Compound, System, Theory, Remark, Share of the assigned vibration in the band [%]
α-cristobalite SiO2(101) with 4.9 single silanols per nm², "band of the Si-I stretch of I bonded to Si (mixed with the skeletal bend at SiH2 bonded to I and O; one mode per cell) at the reacting site before the step O-SiH2I* + H2O → O-SiH2(OH)* + HI (earlier: SiH2I2 binds at O-H and loses I as HI), 1.6 nm² cell", r²SCAN+rVV10, "less sure, as it couples to atoms that were held", 69
OH-terminated α-Al2O3(0001) with 15.3 bridging OH nm⁻², "band of the Al-O stretch of OH bonded to two Al (mixed with the bend of OH bonded to two Al; 2 modes per cell) at the reacting site before the step O-H* + O-Hf(OH)3* → (O)2Hf(OH)2* + H2O (earlier: HfCl4 binds at O-H and loses Cl as HCl, then H2O replaces the grafted group's Cl with OH, releasing HCl (three times)), 1.4 nm² cell", r²SCAN+rVV10, "less sure, as it couples to atoms that were held", 68
bare Ru(0001), "band of the skeletal bend at CH bonded to two C and Ru (mixed with the antisymmetric Ru-C stretch of CH bonded to two C and Ru; the 3rd highest in wavenumber of 4 such; 2 modes per cell) at the reacting site after the step RuCp2 → C10H9Ru* + H* (RuCp2 dissociates at a C-H bond of a ring), 1.0 nm² cell", r²SCAN+rVV10, the product may have lower forms, 58
hydroxylated monoclinic HfO2(-111) with terminal and bridging OH densities of 2.3 and 2.3 nm⁻² respectively, "band of the antisymmetric Hf-O stretch of O bonded to three Hf and Mo (mixed with the Hf-O stretch of O bonded to Hf and Mo; Mo-O stretch of O bonded to three Hf and Mo; one mode per cell) at the reacting site after the step O-H* + MoO2Cl2 → O-MoO2Cl* + HCl, 1.3 nm² cell", r²SCAN+rVV10, "the product may have lower forms; less sure, as it couples to atoms that were held", 41
(2×1)-reconstructed Si(100) surface with each dimer atom capped by a single H, "band of the skeletal bend at CH bonded to two C and Ru (mixed with the skeletal bend at Ru bonded to five C and two Si; bend of CH bonded to two C and Ru; the higher in wavenumber of 2 such; one mode per cell) at the reacting site after the step Si-H* + Ru(EtCp)(dmpd) → Si-Ru(EtCp)* + Hdmpd (dmpd = 2,4-dimethylpentadienyl), 1.2 nm² cell", r²SCAN+rVV10, the product may have lower forms, 35
otherwise H-saturated 2×1 Si0.25Ge0.75(001) surface, "band of the rock of BH2 bonded to two Si (mixed with the twist of BH2 bonded to two Si; one mode per cell) at the reacting site after the step B2H6(g) → BH3* + BH3(g) (at the two atoms of one dimer (bare Si and bare Si)), 2.5 nm² cell", r²SCAN+rVV10, the product may have lower forms, 61
pristine Mo(110), "band of the up-and-down vibration of H bonded to three Mo (mixed with the in-plane vibration of H bonded to three Mo; one mode per cell) at the reacting site before the step Me* + H* → CH4 (earlier: CH4 dissociates at a bond to H), 1.1 nm² cell", r²SCAN+rVV10, -, 67